Calculated properties

bare β-Mo2N(001), recoil ejection of Mo from the surface, Mo sitting 0.43 Å below the top atom, 2-fold coordinated to substrate N, one run after a 7.835 eV kick straight out along the normal, lateral cell area 1.44 nm², 0 K
functional: r2SCAN molecular dynamics
peak retarding force on the recoiling molybdenum atom: 3.22 eV/Å
upward displacement of the Mo atom at maximum force: 1.44 Å
polar angle of the outgoing velocity as the Mo comes free: 0 °
lateral translational energy of Mo upon detachment from the surface: 0.00 eV
instantaneous kinetic energy of the substrate atoms as the Mo breaks clear: 0.45 eV
maximum slab-atom displacement d_max as the Mo clears the surface: 0.24 Å